First-principles data

compound  space group  functional  E_f [eV/atom]
Ru2NbIn  Fm-3m  DFT (r2SCAN)  -0.4